With PBEsol, we obtain for ordered PbS₀.₇₅Se₀.₂₅ (P4/mmm, No. 123) a bulk modulus B of 58 GPa.
With PBEsol, we obtain for CaCuNiGa2 (I-4m2) a bulk modulus B of 80 GPa.
Calculations on BaCaLa₂Au (P4/mmm, No. 123) with PBEsol yield a bulk modulus B of 32 GPa.
With PBEsol, we obtain for PtTeO₄ (I4̄, No. 82) a bulk modulus B of 36 GPa.
With PBEsol, we obtain for Ti2RuZn (P4/mmm) a bulk modulus B of 169 GPa.
With HSE03, we obtain for LaPtAs (I4₁md, No. 109) a bulk modulus B of 114 GPa.
With PBEsol, we obtain for Rb₂TeSOF₄ (Cm, No. 8) a bulk modulus B of 18 GPa.
Calculations on PbCd₃Se₂Te₂ (Cm, No. 8) with PBEsol yield a bulk modulus B of 32 GPa.